DFT-r2SCAN gives Fe$_2$AlB$_2$ MAB phase (sheared by +1.8% between the [100] and [001] axes) (remark: doubtful) an energy relative to the unstrained cell of 1.679 meV/atom and a shear stress of 3.293 GPa.
PET-OMat-S (machine-learned potential) gives Na$_4$MgSi$_2$Se$_6$ (No. 5) (-3% axial strain along [100] at fixed cross-section) an energy relative to the unstrained cell of 4.187 meV/atom and a uniaxial stress, positive in tension of -1.887 GPa.
PET-OMat-S (machine-learned potential) gives FePt$_2$Ga (No. 139) (uniaxial [001] strain of +2%) an energy relative to the unstrained cell of 2.882 meV/atom and a uniaxial stress, positive in tension of 3.301 GPa.
EAM (force field) predicts that CoPt$_3$Al$_{12}$ (No. 123) (-0.75% (001) biaxial strain) has an energy relative to the unstrained cell of 0.897 meV/atom and a mean in-plane stress, positive in tension of -1.272 GPa.
PET-OMat-S (machine-learned potential) gives Cu$_3$AsTe$_4$ (No. 121) (sheared by +3% between the [110] and [001] axes) an energy relative to the unstrained cell of 1.575 meV/atom and a shear stress of 0.611 GPa.
MEAM (force field) gives Co3Cu (P-6m2) (+1.6% biaxial strain in the (0001) plane, other dimensions held) an energy relative to the unstrained cell of 7.722 meV/atom and a mean in-plane stress, positive in tension of 6.569 GPa.
PET-OMat-S (machine-learned potential) predicts that ordered Mg$_{0.75}$Cd$_{0.25}$F$_2$ (No. 65) (+1.5% (100) biaxial strain) has an energy relative to the unstrained cell of 3.410 meV/atom and a mean in-plane stress, positive in tension of 2.797 GPa.
DFT-r2SCAN gives Y2C3N6 (R-3c) (+2.4% biaxial strain in the (0001) plane) an energy relative to the unstrained cell of 5.042 meV/atom and a mean in-plane stress, positive in tension of 2.241 GPa.
PET-MAD-S 1.6 (machine-learned potential) predicts that Ta$_3$W (No. 71) (sheared by +1.8% between the [100] and [010] axes) has an energy relative to the unstrained cell of 0.934 meV/atom and a shear stress of 0.999 GPa.
SevenNet-l3i5 (machine-learned potential) predicts that La4PdAg3 (Pmm2) (+1.5% biaxial strain in the (001) plane) has an energy relative to the unstrained cell of 1.664 meV/atom and a mean in-plane stress, positive in tension of 0.628 GPa.
SevenNet-l3i5 (machine-learned potential) gives PtMn (P4/mmm) (+2.25% uniaxial strain along [100]) an energy relative to the unstrained cell of 1.223 meV/atom and a uniaxial stress, positive in tension of 1.020 GPa.
DFT-PBEsol predicts that In$_3$Ga$_2$BSb$_6$ (No. 156) (+1% (11$\bar{2}$0) biaxial strain) has an energy relative to the unstrained cell of 1.389 meV/atom and a mean in-plane stress, positive in tension of 0.960 GPa.
DFT-r2SCAN gives Cu$_4$Al (No. 198) (+2% (110) biaxial strain) an energy relative to the unstrained cell of 6.344 meV/atom and a mean in-plane stress, positive in tension of 4.258 GPa.
DFT-PBEsol gives tetragonal BaWO$_4$ (-2.25% (001) biaxial strain) an energy relative to the unstrained cell of 6.808 meV/atom and a mean in-plane stress, positive in tension of -2.714 GPa.
DFT-r2SCAN gives SrPdBr$_6$ (No. 148) (+2% axial strain along [1$\bar{1}$00] at fixed cross-section) an energy relative to the unstrained cell of 1.101 meV/atom and a uniaxial stress, positive in tension of 0.648 GPa.
SOGGA gives Sn$_3$SeTe$_2$ (No. 15) (-2.4% biaxial strain in (001), no Poisson relaxation) an energy relative to the unstrained cell of 12.33 meV/atom and a mean in-plane stress, positive in tension of -2.931 GPa.
DFT-r2SCAN gives PdSnTeSe3 (P21) (+1% uniaxial strain along [010]) an energy relative to the unstrained cell of 0.553 meV/atom and a uniaxial stress, positive in tension of 0.625 GPa.
PET-OMat-S (machine-learned potential) gives Ti$_2$BN (No. 63) (+3% axial strain along [010] at fixed cross-section) an energy relative to the unstrained cell of 10.39 meV/atom and a uniaxial stress, positive in tension of 10.26 GPa.
MS-PBEl predicts that ordered AgAlS$_{1.5}$Te$_{0.5}$ (No. 5) (uniaxial [001] strain of -0.8%) has an energy relative to the unstrained cell of 0.196 meV/atom and a uniaxial stress, positive in tension of -0.306 GPa.
SevenNet-l3i5 (machine-learned potential) predicts that Co6LiZnGa4 (I4/mmm) (+1% biaxial strain in the (100) plane, other dimensions held) has an energy relative to the unstrained cell of 2.386 meV/atom and a mean in-plane stress, positive in tension of 3.150 GPa.
DFT-PBEsol predicts that KAgO2 (Pmmm) (-3% biaxial strain in the (001) plane, other dimensions held) has an energy relative to the unstrained cell of 14.65 meV/atom and a mean in-plane stress, positive in tension of -5.036 GPa.
DFT-PBEsol predicts that galena (PbS) (+1% biaxial strain in (110), no Poisson relaxation) has an energy relative to the unstrained cell of 2.206 meV/atom and a mean in-plane stress, positive in tension of 1.357 GPa.
PET-OMAD-S (machine-learned potential) predicts that Pb$_6$CdSnSe$_8$ (No. 10) (uniaxial [100] strain of -0.5%) has an energy relative to the unstrained cell of 0.084 meV/atom and a uniaxial stress, positive in tension of -0.190 GPa.
PET-OMat-S (machine-learned potential) predicts that VFe2Al (Fm-3m) (+0.5% biaxial strain in the (001) plane) has an energy relative to the unstrained cell of 0.770 meV/atom and a mean in-plane stress, positive in tension of 2.149 GPa.
DFT-PBEsol gives Pb$_3$Ge$_5$Se$_2$Te$_6$ (No. 8) (uniaxial [100] strain of +0.5%) an energy relative to the unstrained cell of 0.080 meV/atom and a uniaxial stress, positive in tension of 0.198 GPa.
CHGNet 0.3.0 (machine-learned potential) predicts that TiRuSi (No. 62) (-1.5% (001) biaxial strain) has an energy relative to the unstrained cell of 1.560 meV/atom and a mean in-plane stress, positive in tension of -0.965 GPa.
SevenNet-0 (machine-learned potential) gives FeCo$_2$PtN (No. 123) (+2% biaxial strain in (001), no Poisson relaxation) an energy relative to the unstrained cell of 11.32 meV/atom and a mean in-plane stress, positive in tension of 7.693 GPa.
PET-MAD-S 1.6 (machine-learned potential) gives Na$_2$AgTlF$_6$ (No. 146) (-3% biaxial strain in (11$\bar{2}$0), no Poisson relaxation) an energy relative to the unstrained cell of 7.701 meV/atom and a mean in-plane stress, positive in tension of -2.995 GPa.
MACE-MPA-0 (machine-learned potential) gives BaTiAs2O8 (P-3) (+1.5% biaxial strain in the (0001) plane) an energy relative to the unstrained cell of 1.210 meV/atom and a mean in-plane stress, positive in tension of 0.835 GPa.
MACE-MPA-0 (machine-learned potential) gives Cr$_4$CoNiB$_4$ (No. 47) (+2% biaxial strain in (100), no Poisson relaxation) an energy relative to the unstrained cell of 13.80 meV/atom and a mean in-plane stress, positive in tension of 11.89 GPa.
CHGNet 0.3.0 (machine-learned potential) gives CoMn (P3m1) (+2.4% biaxial strain in the (10-10) plane, other dimensions held) an energy relative to the unstrained cell of 10.45 meV/atom and a mean in-plane stress, positive in tension of 5.910 GPa.
DFT-PBEsol predicts that rock-salt SnTe (uniaxial [001] strain of -0.8%) has an energy relative to the unstrained cell of 0.860 meV/atom and a uniaxial stress, positive in tension of -1.115 GPa.